DFT results

compound  symmetry  system  functional  result
ZrNiCuAl  P-3m1  -  SCAN  density of states within about 0.2 eV of the Fermi energy 0.478 states/eV per atom
La6Al2O  Fm-3m  +1.5% uniaxial strain along [110]  DFT (r2SCAN)  density of states within about 0.2 eV of the Fermi energy 0.912 states/eV per atom; ΔE vs. the undeformed cell 1.256 meV atom⁻¹; axial stress under uniaxial loading (tensile positive) 0.928 GPa
HfVSnS6  R3  -  DFT (r2SCAN)  density of states within about 0.2 eV of the Fermi energy 0.375 states/eV per atom
MgIr2Ga  Fm-3m  -  MS-B86bl  density of states within about 0.2 eV of the Fermi energy 0.289 states/eV per atom; ⟨vF⟩ 8.909 10⁵ m/s
YRuCu  Imma  +2% biaxial strain in the (001) plane, other dimensions held  DFT-PBEsol  density of states within about 0.2 eV of the Fermi energy 0.685 states/eV per atom; ΔE vs. the undeformed cell 13.02 meV atom⁻¹; mean biaxial stress (tension positive) 5.940 GPa
V2NSb  P63/mmc  on the lattice of V2NAs  optB88-vdW  density of states within about 0.2 eV of the Fermi energy 1.109 states/eV per atom
V2H  C2/m  -  DFT (r2SCAN)  density of states within about 0.2 eV of the Fermi energy 0.698 states/eV per atom; ⟨vF⟩ 3.565 10⁵ m/s; direction-averaged Drude plasma frequency 5.673 eV; direction-averaged ρλ 6.911 10⁻¹⁶ Ω m²
NbZn2Ga  P4/mmm  -2.25% uniaxial strain along [100]  LAK  density of states within about 0.2 eV of the Fermi energy 0.191 states/eV per atom; ⟨vF⟩ 8.181 10⁵ m/s